{"formula": "PdSrO3", "sg": "P63mc, hexagonal", "xc": "PET-MAD-S 1.6 (machine-learned potential)", "elastic constant C44 [GPa]": 5.96, "Poisson's ratio (Hill average)": 0.344}
{"formula": "Ga5AlSb5As", "sg": "P3m1", "xc": "PET-MAD-S 1.6 (machine-learned potential)", "elastic constant C44 [GPa]": 27.06, "Poisson's ratio (Hill average)": 0.246, "Vickers hardness (empirical estimate) [GPa]": 4.899, "longitudinal speed of sound in a polycrystal [km/s]": 4.280, "transverse speed of sound in a polycrystal [km/s]": 2.483, "elastic Debye temperature [K]": 270.6}
{"formula": "CuRu2Hf3", "sg": "P4/mmm, tetragonal", "xc": "SevenNet-l3i5 (machine-learned potential)", "elastic constant C44 [GPa]": 36.40, "Poisson's ratio (Hill average)": 0.401, "longitudinal speed of sound in a polycrystal [km/s]": 4.005, "transverse speed of sound in a polycrystal [km/s]": 1.627, "elastic Debye temperature [K]": 212.2}
{"formula": "InAgCa2Te4", "sg": "I-42m, tetragonal", "xc": "PBEsol", "elastic constant C44 [GPa]": -0.73}
{"formula": "HfGe2Si3N8", "sg": "R-3m, rhombohedral", "xc": "PET-OMat-S+D3(BJ) (machine-learned potential)", "elastic constant C44 [GPa]": 160.9, "Poisson's ratio (Hill average)": 0.208, "longitudinal speed of sound in a polycrystal [km/s]": 8.530, "transverse speed of sound in a polycrystal [km/s]": 5.178, "elastic Debye temperature [K]": 798.3}
{"formula": "LaMg2As2", "sg": "P-3m1, trigonal", "xc": "SevenNet-l3i5 (machine-learned potential)", "elastic constant C44 [GPa]": 35.62, "Poisson's ratio (Hill average)": 0.288, "longitudinal speed of sound in a polycrystal [km/s]": 4.599, "transverse speed of sound in a polycrystal [km/s]": 2.511, "elastic Debye temperature [K]": 286.1}
{"formula": "Cd3ZnS3Te", "sg": "R3m", "xc": "Stillinger-Weber (force field)", "elastic constant C44 [GPa]": 32.40, "Poisson's ratio (Hill average)": 0.267, "longitudinal speed of sound in a polycrystal [km/s]": 4.592, "transverse speed of sound in a polycrystal [km/s]": 2.590, "elastic Debye temperature [K]": 290.9}
{"formula": "MoCu2Ni", "sg": "P4/mmm", "xc": "PBEsol", "elastic constant C44 [GPa]": 51.64}
{"formula": "ZnAu2Y3", "sg": "P4/mmm, tetragonal", "xc": "PET-MAD-S 1.6 (machine-learned potential)", "elastic constant C44 [GPa]": 32.92, "Poisson's ratio (Hill average)": 0.320, "longitudinal speed of sound in a polycrystal [km/s]": 3.672, "transverse speed of sound in a polycrystal [km/s]": 1.890, "elastic Debye temperature [K]": 221.4}
{"formula": "MoLa6Se12", "sg": "R-3, rhombohedral", "xc": "PET-OMAD-S (machine-learned potential)", "elastic constant C44 [GPa]": 12.51, "Poisson's ratio (Hill average)": 0.325, "longitudinal speed of sound in a polycrystal [km/s]": 2.898, "transverse speed of sound in a polycrystal [km/s]": 1.477, "elastic Debye temperature [K]": 161.9}
{"formula": "La5Te", "sg": "P4/mmm", "xc": "PET-OMat-S (machine-learned potential)", "elastic constant C44 [GPa]": 22.87, "Poisson's ratio (Hill average)": 0.277, "longitudinal speed of sound in a polycrystal [km/s]": 2.825, "transverse speed of sound in a polycrystal [km/s]": 1.570, "elastic Debye temperature [K]": 158.1}
{"formula": "Zn2Ti3Ge", "sg": "P4/mmm, tetragonal", "xc": "PET-OMat-S (machine-learned potential)", "elastic constant C44 [GPa]": 75.49, "Poisson's ratio (Hill average)": 0.330, "longitudinal speed of sound in a polycrystal [km/s]": 5.136, "transverse speed of sound in a polycrystal [km/s]": 2.587, "elastic Debye temperature [K]": 345.6}
{"formula": "Mo4SnPN2", "sg": "P-6m2", "xc": "MACE-MPA-0 (machine-learned potential)", "remark": "doubtful: it relaxed to a cell whose proportions differ from the given one's by over 8%", "elastic constant C44 [GPa]": 74.24, "Poisson's ratio (Hill average)": 0.325, "longitudinal speed of sound in a polycrystal [km/s]": 4.956, "transverse speed of sound in a polycrystal [km/s]": 2.526, "elastic Debye temperature [K]": 352.4}
{"formula": "Os2BaO6", "sg": "P-31m, trigonal", "xc": "SevenNet-l3i5 (machine-learned potential)", "elastic constant C44 [GPa]": 27.40, "Poisson's ratio (Hill average)": 0.344, "longitudinal speed of sound in a polycrystal [km/s]": 4.088, "transverse speed of sound in a polycrystal [km/s]": 1.993, "elastic Debye temperature [K]": 266.9}
{"formula": "Hg2Zn3S2Te3", "sg": "R3m", "xc": "PET-OMat-S (machine-learned potential)", "elastic constant C44 [GPa]": 15.32, "Poisson's ratio (Hill average)": 0.326, "longitudinal speed of sound in a polycrystal [km/s]": 3.301, "transverse speed of sound in a polycrystal [km/s]": 1.677, "elastic Debye temperature [K]": 183.4}
{"formula": "Ca3PN3", "sg": "P4/mmm, tetragonal", "xc": "PET-MAD-S 1.6 (machine-learned potential)", "elastic constant C44 [GPa]": 67.68, "Poisson's ratio (Hill average)": 0.201, "longitudinal speed of sound in a polycrystal [km/s]": 7.524, "transverse speed of sound in a polycrystal [km/s]": 4.604, "elastic Debye temperature [K]": 614.1}
{"formula": "Zn4SSeTe2", "sg": "I-42m", "xc": "Stillinger-Weber (force field)", "elastic constant C44 [GPa]": 37.48, "Poisson's ratio (Hill average)": 0.324, "longitudinal speed of sound in a polycrystal [km/s]": 4.909, "transverse speed of sound in a polycrystal [km/s]": 2.507, "elastic Debye temperature [K]": 286.4}
{"formula": "AlZnBaSi2", "sg": "I-4m2, tetragonal", "xc": "PET-MAD-S 1.6 (machine-learned potential)", "elastic constant C44 [GPa]": 53.05, "Poisson's ratio (Hill average)": 0.255, "longitudinal speed of sound in a polycrystal [km/s]": 4.957, "transverse speed of sound in a polycrystal [km/s]": 2.842, "elastic Debye temperature [K]": 341.7}
{"formula": "Mn3Si", "sg": "Pm-3n", "measured": "Mn3Si (DO3, Fm-3m): ordered moment = 0.19 μB (for Mn, A,C site)", "xc": "PBEsol", "elastic constant C44 [GPa]": 103.0, "largest spin moment on one atom [μB]": 0.531, "Poisson's ratio (Hill average)": 0.315, "longitudinal speed of sound in a polycrystal [km/s]": 7.492, "transverse speed of sound in a polycrystal [km/s]": 3.895, "elastic Debye temperature [K]": 590.7}
{"formula": "ZnHg2CdTe4", "sg": "P-4m2, tetragonal", "xc": "PBEsol", "elastic constant C44 [GPa]": 21.73, "Poisson's ratio (Hill average)": 0.340, "longitudinal speed of sound in a polycrystal [km/s]": 3.042, "transverse speed of sound in a polycrystal [km/s]": 1.497, "elastic Debye temperature [K]": 156.5}
{"formula": "ZrTi2NbGe2", "sg": "P4mm", "xc": "PET-OMat-S (machine-learned potential)", "elastic constant C44 [GPa]": 78.39, "Poisson's ratio (Hill average)": 0.312}
{"formula": "CdCuAgSc", "sg": "F-43m, cubic", "xc": "PBEsol", "elastic constant C44 [GPa]": 60.23, "Poisson's ratio (Hill average)": 0.355}
{"formula": "VNb2", "sg": "I4/mmm", "xc": "HSE06", "elastic constant C44 [GPa]": -18.18}
{"formula": "TiMgTeO6", "sg": "P312, trigonal", "xc": "SevenNet-l3i5 (machine-learned potential)", "elastic constant C44 [GPa]": 38.15, "Poisson's ratio (Hill average)": 0.289, "longitudinal speed of sound in a polycrystal [km/s]": 6.048, "transverse speed of sound in a polycrystal [km/s]": 3.295, "elastic Debye temperature [K]": 483.4}
{"formula": "LiHfSc2", "sg": "P4/mmm, tetragonal", "xc": "MACE-MPA-0 (machine-learned potential)", "elastic constant C44 [GPa]": 33.36, "Poisson's ratio (Hill average)": 0.215, "longitudinal speed of sound in a polycrystal [km/s]": 3.899, "transverse speed of sound in a polycrystal [km/s]": 2.350, "elastic Debye temperature [K]": 273.6}
{"formula": "Be4KSb3", "sg": "P4/mmm, tetragonal", "xc": "MACE-MPA-0 (machine-learned potential)", "elastic constant C44 [GPa]": 11.17, "Poisson's ratio (Hill average)": 0.346, "longitudinal speed of sound in a polycrystal [km/s]": 3.768, "transverse speed of sound in a polycrystal [km/s]": 1.830, "elastic Debye temperature [K]": 219.0}
{"formula": "NbLuYAsO8", "sg": "I-4m2, tetragonal", "xc": "PET-OMAD-S (machine-learned potential)", "elastic constant C44 [GPa]": 26.49, "Poisson's ratio (Hill average)": 0.352, "longitudinal speed of sound in a polycrystal [km/s]": 5.524, "transverse speed of sound in a polycrystal [km/s]": 2.638, "elastic Debye temperature [K]": 369.1}
{"formula": "IrCdF6", "sg": "R-3, rhombohedral", "xc": "r2SCAN", "elastic constant C44 [GPa]": 27.14, "largest spin moment on one atom [μB]": 0.603, "Poisson's ratio (Hill average)": 0.301, "longitudinal speed of sound in a polycrystal [km/s]": 2.745, "transverse speed of sound in a polycrystal [km/s]": 1.464, "elastic Debye temperature [K]": 202.2}
{"formula": "AuPtY2", "sg": "Fm-3m, cubic", "xc": "PBEsol", "elastic constant C44 [GPa]": 37.31, "Poisson's ratio (Hill average)": 0.355, "longitudinal speed of sound in a polycrystal [km/s]": 3.756, "transverse speed of sound in a polycrystal [km/s]": 1.779, "elastic Debye temperature [K]": 214.7}
{"formula": "ScPtPdIn", "sg": "F-43m", "xc": "HSE06", "elastic constant C44 [GPa]": 71.94, "Poisson's ratio (Hill average)": 0.361}
{"formula": "kesterite SnZnAg2Te4", "xc": "SOGGA", "elastic constant C44 [GPa]": 21.90, "Poisson's ratio (Hill average)": 0.353, "longitudinal speed of sound in a polycrystal [km/s]": 3.369, "transverse speed of sound in a polycrystal [km/s]": 1.607, "elastic Debye temperature [K]": 171.8}
{"formula": "SnCuAg", "sg": "P-6m2, hexagonal", "xc": "HSE06", "elastic constant C44 [GPa]": -6.43}